First-principles data

* ZnInGaO4 (R3m), Ti_i defect: DD-RSH-CAM (remark: the guest may have taken a host atom's site; this charge state isn't settled) nearest-neighbor Ti-O distance (charge state +4) 1.80 Å, nearest-neighbor Ti-O distance (charge state +3) 1.84 Å
* monoclinic HfO2, Ti_i defect: r²SCAN nearest-neighbor Ti-O distance (charge state +4) 1.83 Å, nearest-neighbor Ti-O distance (charge state +1) 2.02 Å, nearest-neighbor Ti-O distance (charge state -1) 2.05 Å, nearest-neighbor Ti-O distance (charge state -2) 2.07 Å